{"formula": "rutile MnO2", "xc": "DFT (PBEsol)", "rigidity modulus [GPa]": 113, "Young modulus [GPa]": 293}
{"formula": "CrCoIr2", "sg": "Pmmn", "xc": "DFT (PBEsol)", "rigidity modulus [GPa]": 175, "Young modulus [GPa]": 449}
{"formula": "NbMnSi", "sg": "P-62m", "xc": "DFT (r2SCAN)", "rigidity modulus [GPa]": 109, "Young modulus [GPa]": 267}
{"formula": "AgMgGaSe3", "sg": "Cm", "xc": "r2SCAN+rVV10", "rigidity modulus [GPa]": 15, "Young modulus [GPa]": 42}
{"formula": "Ba2OI2", "sg": "Ibam", "xc": "DFT (r2SCAN)", "rigidity modulus [GPa]": 10, "Young modulus [GPa]": 26}
{"formula": "NiTiTeO6", "sg": "P-31c", "xc": "r2SCAN+U", "rigidity modulus [GPa]": 72, "Young modulus [GPa]": 185}
{"formula": "GeI2Br2", "sg": "C2/c", "xc": "r2SCAN+rVV10", "rigidity modulus [GPa]": 5, "Young modulus [GPa]": 13}
{"formula": "IrO2", "sg": "P42/mnm", "xc": "DFT (r2SCAN)", "rigidity modulus [GPa]": 109, "Young modulus [GPa]": 290}
{"formula": "Bi2SeS2", "sg": "R-3m", "xc": "r2SCAN+rVV10", "rigidity modulus [GPa]": 21, "Young modulus [GPa]": 52}
{"formula": "Ni2GaAs", "sg": "P21/c", "xc": "DFT (r2SCAN)", "rigidity modulus [GPa]": 62, "Young modulus [GPa]": 162}
{"formula": "Hf3Si2", "sg": "P4/mbm", "xc": "DFT (r2SCAN)", "rigidity modulus [GPa]": 105, "Young modulus [GPa]": 255}
{"formula": "InVF4", "sg": "C2/c", "xc": "r2SCAN+U", "rigidity modulus [GPa]": 22, "Young modulus [GPa]": 55}